First-principles data

According to ωB97M-V//ωB97X-D3(BJ), the gas-phase dissociation AsCl2(NEtMe)⁺ → AsCl(NEtMe)⁺ + Cl (remark: not checked against measurements; the ion is at best metastable) has a 0 K dissociation energy of 1.74 eV.
At the HSE06 ΔSCF level, a Zr atom (bonded to 6 O at 1.98 to 2.23 Å; 2.8 Å from the defect's centre; 1.1 Å into the amorphous ZrO2 from the interface) at interstitial H (charge +1; at the interface) in a stack of all-amorphous ZrO2-on-Al2O3 stack (remark: atoms' shifts narrowly missed their lab check; one small model of the interface) shows a core-level shift (CLS) of Zr 3d from its mean binding energy inside the pristine (defect-free) amorphous ZrO2 of 0.55 eV.
At the r2SCAN + T-matrix and Boltzmann transport level, Al_Zn in IGZO (ZnInGaO4) (R3m) (ordered host, defect charge +1, defect density 1E20/cm³, carrier scattering of phonons omitted, direction-averaged) (remark: this method missed its lab check on dopants that give free carriers; the defect's scattering is probably a little low; the real, disordered material conducts heat much less well) shows a lattice thermal conductivity at room temperature with a boundary scattering length of 20 nm of 5.24 W/m-K, a lattice thermal conductivity at room temperature with a boundary scattering length of 100 nm of 9.20 W/m-K and a lattice thermal conductivity at room temperature with a boundary scattering length of 1000 nm of 15.7 W/m-K.
At the B2GP-PLYP-D3(BJ)//ωB97X-D3(BJ) level, gaseous AuMe3(PMe3) (name: trimethyl(trimethylphosphine)gold) (remark: not checked against measurements; the ion is at best metastable; a dipole-bound anion wouldn't show in this basis) shows an adiabatic EA (anion relaxes to weakly associated fragments) of -0.30 eV.
At the HSE06-D3(BJ)//r2SCAN+rVV10 level, the etch step (*O)3Si(CF3) + HCl(g) → (*O)3SiCl + CHF3(g) (HCl replacing CF3) on (101)-oriented α-cristobalite SiO2 with 4.9 single surface silanol groups per square nanometer (simulation box with 1.63 nm² in-plane area) (remark: r2SCAN+rVV10 missed its lab check on barriers) shows an E_act (adsorbed reactants → TS) of 2.69 eV, a relative TS energy (separated reactants = 0) of 2.39 eV and a backward activation energy E_a,b (adsorbed products as reference) of 4.08 eV.
According to DD-PBE0 on HSE06 geometries, the Sn_Hf-H_i associate in monoclinic hafnium dioxide (P21/c) (charge 0, spin 1/2, about C1 symmetry, nucleus: O with 3 Hf at 2.12 to 2.22 Å and 1 Sn at 2.34 Å, 2.34 Å from the atom with the most spin) (remark: this charge is never the stable one) has an a_iso(¹⁷O) of -48.5 MHz, a uniaxial hyperfine constant b of the oxygen-17 nucleus (A∥ = a + 2b) of -8.18 MHz, an oxygen-17 quadrupole coupling constant (QCC) of -0.76 MHz and a local spin population from Voronoi analysis of 0.064 electrons.
At the r2SCAN+rVV10 level, Cu2 cluster on Rh(111) (lowest total energy among the structures sampled, no cluster-surface reaction) (remark: this method missed its lab check; the slab's magnetism may be an artefact) shows an energy gain per atom on clustering of isolated adatoms (positive if clustering is favorable) of 0.14 eV, an energy required to detach a single atom from the cluster onto the bare surface as an isolated adatom of 0.27 eV, a formation energy per metal atom (reference: bulk metal) of 0.55 eV and a binding energy per atom relative to free atoms (positive = bound) of 3.58 eV.
At the TASK on r2SCAN geometries level, B-doped Ge (Fd-3m, 2.0×10²⁰ cm⁻³, 0.463 at.% substitutional B) (periodic charge-neutral doping, pristine r2SCAN lattice constants, SOC not included, using the L-valley conduction band edge) (remark: not checked against measurements) shows an E_V − E_F (undoped host with the same number of holes in jellium) of 0.169 eV.
At the r2SCAN meta-GGA level, the Hf_Si-Mg_Si associate in beta-trisilicon tetranitride (charge 0, C1 symmetry, local vibrational mode: the 2nd highest of 4, mostly of atoms other than the defect's Mg) (remark: may lie within the host's longitudinal optical band) shows a mode kinetic energy fraction on N at 1.92 Å from the defect's Mg of 0.51, a fraction of the mode's kinetic energy on a nearby N atom of 0.12, a fraction of the mode's kinetic energy on a nearby Si atom of 0.08, a mode kinetic energy fraction on N at 1.93 Å from the defect's Mg of 0.04 and a mode kinetic energy fraction on N at 1.90 Å from the defect's Mg of 0.02.
At the r2SCAN meta-GGA level, CsCl-type LaIn (Pm-3m) (r2SCAN-optimized geometry) (remark: the lattice has imaginary phonons at 295 K in one or more functionals) shows an average Fermi velocity of 6.66 ×10⁵ m/s.
At the r2SCAN+rVV10 level, the band of the O-H stretch of OH bonded to three Mg (6 modes per cell) at the reacting site before the step O-H* + HfCl4 → O-HfCl3* + HCl on hydroxylated MgO(111), with 13.1 bridging OH per nm² (computational cell 0.9 nm² in area) (remark: not checked against measurements) shows an infrared intensity I_⊥ (per cell, field perpendicular to the surface plane) of 14 km/mol.
According to r2SCAN meta-GGA, Au on Hf's site in HfZrO4 (Pc) (polar orthorhombic phase, Hf and Zr in alternate (001) planes, charge -3, atom: O with 2 Zr at 2.05 to 2.17 Å and 1 Hf at 2.07 Å, 2.4 Å from the defect) has a ground-state partial charge on oxygen from Bader analysis of -1.30 e and a defect-induced change in the Bader charge on oxygen of 0.04 e.
According to CCSD(T)//ωB97X-D3(BJ), F⁺ fragment ion production via e⁻ + TiF2(OH)2 → TiF(OH)2 + F⁺ + 2e⁻ in the gas phase (remark: not checked against measurements) has a thermochemical reaction threshold ΔE(0 K) of 23.11 eV.
At the r2SCAN+rVV10 level, the reaction O-H* + O-Mg(C5H5)* → (O)2Mg* + CpH (later ligand exchange; following O-H* + MgCp2 → O-Mg(C5H5)* + CpH; the grafted Mg is bonded to one O and two OH of the surface) on hydroxyl-terminated α-Al2O3(0001), 15.3 bridging OH per nm² (slab model with a 1.37 nm² lateral cell) shows a ΔE_ZPE of activation of -0.10 eV and a zero-point vibrational energy (ZPVE) correction to the reaction energy for forming the separated products of -0.04 eV.
At the harmonic transition-state theory on r2SCAN+rVV10//rev-vdW-DF2 level, decomposition of adsorbed CCHCHC to adsorbed CHCHC and adsorbed atomic carbon on the Ir(111) surface (remark: the same calculation in rev-vdW-DF2 missed its lab check on barriers) shows a lg(k_fwd/s⁻¹) at 200 °C of -4.4, a lg(k_fwd/s⁻¹) at 300 °C of -1.3, a lg(k_fwd/s⁻¹) at 400 °C of 0.9 and a log10 of the reverse rate constant in s⁻¹ at 300 °C, per site at unit coverages of 1.9.
According to HSE06 + one-dimensional multiphonon theory, the Ge_Ga-H_i associate in gallium(III) nitride (GaN) (N↑ − N↓ equivalent to 0 μB at q = +2 and 1 μB at q = +1, higher-lying local minimum at q = +2) (remark: one charge is never the lowest (negative U); the pair isn't bound at some charges; from an extrapolated curve; such values missed their lab check badly, and real capture can be far faster) has a σ_n (direct multiphonon, 300 K, q = +2) of 1.4e-14 cm², a σ_n (direct multiphonon, 150 K, q = +2) of 8.4e-16 cm², a σ_n (direct multiphonon, 450 K, q = +2) of 3.7e-14 cm², a nonradiative electron capture coefficient at room temperature, direct multiphonon emission, for a center initially in charge state +2 of 3.7e-07 cm³/s and an activation energy of the electron capture cross-section near 300 K, charge state +2 of 0.08 eV.
According to r2SCAN meta-GGA, H_i near the a-Al2O3/a-SiO2 interface (d = 4.9 Å from interface 2 into a-Al2O3, bonding: 1 O (q = +1), 2 Al (q = -1), E_F = VBM of a-Al2O3, reference: molecular H2) (remark: one site in one model; includes a wider rearrangement of the stack; not converged with the cell's size; not checked against measurements) has an E_f (q = -1) of 3.34 eV.
At the DD-PBE0 on HSE06 geometries level, the Ge_Si-Si_i associate in elemental silicon (Si) (charge +1, spin 1/2, about Cs symmetry, nucleus: Si with 4 Si at 2.35 to 2.37 Å, 4.48 Å from the atom with the most spin, mean of 2 alike) (remark: this charge is never the stable one) shows a local spin population from Voronoi analysis of 0.024 electrons.
According to DD-r2SCAN, the V_O-V_O associate in m-zirconium oxide (global-minimum configuration found for each charge state) (remark: the supercell may bias an open shell's anisotropy; not checked against measurements) has a lowest eigenvalue of the elastic dipole tensor in charge state +1, with the Fermi level at the VBM (positive for lattice expansion) of -5.0 eV, a second-largest principal value of the elastic dipole tensor P_ij at q = +1 with the Fermi level at the valence band edge (positive sign for expansion) of -3.7 eV and a maximum principal elastic dipole, charge +1, E_F − E_VBM = 0 (positive for expansion) of -0.2 eV.
According to RPBE//rev-vdW-DF2, surface decomposition of CH3CHCH* to CH2CHCH* + H* on the Al termination of θ-CuAl2(001) has a transition-state energy relative to the adsorbed reactant of 1.29 eV.
At the scalar-relativistic LDA level, a free pair of neutral gallium and gold atoms (spin-polarized (unrestricted), lowest state found) (remark: unlike r2SCAN's) shows an excess of α over β electrons at an interatomic distance of 1.2 Å of 0.00.
At the transition-state theory on optB88-vdW//r2SCAN+rVV10 level, the reaction Ti(NMe2)4 → Ti(NMe2)3* + NMe2* (Ti(NMe2)4 = tetrakis(dimethylamido)titanium) at a full inhibitor layer of acetylacetone (enol) (bound by Hacac → C5H7O2* + ½ H2; 2.5 per nm²) on clean (0001) surface of ruthenium (A = 1.57 nm², P = 10 Pa) (remark: not checked against measurements; from a constrained structure, not a true saddle; the inhibitors move aside, over an unknown barrier; the product can fall back, so it assumes a further step that takes 1 s; with estimated vibrations) shows a base-10 logarithm of the per-site net rate in s⁻¹ at 150 °C, assuming no competing reactions of -22.8, a base-10 logarithm of the per-site net rate in s⁻¹ at 250 °C, assuming no competing reactions of -22.3 and a base-10 logarithm of the per-site net rate in s⁻¹ at 350 °C, assuming no competing reactions of -22.0.
At the rev-vdW-DF2 level, MoF5* on tetragonal MoSi2(110) (Mo/Si termination) shows a ZPE change on adsorption of 0.02 eV, a Bader charge on the adsorbate (net) of -1.27 e, a work function change upon adsorption at one adsorbate per 1.25 nm² of 1.37 eV and an upper end of the adsorbate's harmonic vibrational spectrum of 605 cm-1.
At the LAK on r2SCAN geometries level, a metal with a share of the trapped electrons at an O vacancy (charge 0) in amorphous In-Ga-Zn-O (In:Ga:Zn = 2:1:3) (remark: such values missed their lab check, which had only other elements; a learned potential made the glass; some sites may ionize in a larger cell; some sites include a lasting rearrangement of the glass) shows a site-averaged magnitude of C_Q for ¹¹⁵In (8 sites with In in that position) of 274 MHz, a smallest absolute ¹¹⁵In quadrupole coupling constant C_Q among 8 sites where the atom is In of 187 MHz, a largest absolute ¹¹⁵In quadrupole coupling constant C_Q among 8 sites where the atom is In of 461 MHz, a standard deviation (1σ) of the magnitude of the ¹¹⁵In quadrupolar coupling constant C_Q over 8 In sites of 95 MHz, a 3-site mean of the magnitude of C_Q = eQV_zz/h for In-115 bound to 3 O of 312 MHz and a 3-site mean of the magnitude of C_Q = eQV_zz/h for In-115 bound to 5 O of 235 MHz.